Simulation summary

r2SCAN gives half-Heusler TiIrAs (space group F4̄3m) a formation enthalpy of -1.0 eV/atom.

r2SCAN gives CoGaAl (space group Pnma) a theoretical E_gap of 0.0 eV.

r2SCAN gives a (100) slab of BeGa₂SiAs₄ (space group I4̄) a surface energy of 1.1 J/m^2.

r2SCAN+rVV10 gives BaAc7Sb5Te2Se (space group Pmmm) a V/N of 38 Å³ per atom.

r2SCAN predicts that a (001) slab of VNi₅ (space group P2/m) has a work function of 4.8 eV.

r2SCAN predicts that the (101) surface of Pa3Ge (space group I-42m) has a surface energy of 1.5 J/m^2.

r2SCAN gives Ni₃Ga₂Ge (space group P6₃/mmc) a net magnetic moment μ of 0.0 Bohr magnetons per atom.

r2SCAN gives Mo₃Co₂AsN (space group Fd3̄m) a maximum magnetic moment on an individual atom of 1.13 μB, a μ_0M_s of 0.34 T, an absolute value of the spin polarization at E_F of 0.00 % and an energy change from FM to the most stable non-FM ordering of 24 meV per magnetic atom.